Calculated properties

Compound	Symmetry	Case	Theory	Remark	Result
magnesium cadmium selenide MgCdSe₂	R3m, No. 160	(11-20) surface plane, film thickness 10.8 Å	GGA-PBE	-	E_surf 0.35 J/m2
intermetallic LiMg₇	P-6m2, No. 187	Cd_Mg defect (site 3 of 3), +0.5% (0001) epitaxial strain, dopant fraction 1/21	GGA-PBEsol	-	a-axis length 6.373 angstrom; cell parameter along the c axis 5.025 angstrom; average nearest-neighbor distance at the 12-coordinate dopant site 3.135 angstrom; ΔV/V (per-atom volumes) -0.538 %
Cu2O	Pn-3m	(111) surface, 5.0 Å film	MACE-MPA-0 (machine-learned potential)	-	E_surf 0.76 J/m2
hcp cadmium metal	-	-	GGA-PBEsol	doubtful	mean magnitude of the group velocity on the Fermi surface 12.21 10⁵ m/s